Simulation summary

| Formula | Symmetry | Case | Functional | net magnetic moment μ [μB/atom] |
|---|---|---|---|---|
| (110) Co2NiGa3 surface | P4/mmm | slab thickness = 7.9 Å | r²SCAN+rVV10 | 0.28 |
| (110) ScCrO4 surface | I41/amd | slab thickness = 4.8 Å | PBEsol+SOC | 0.17 |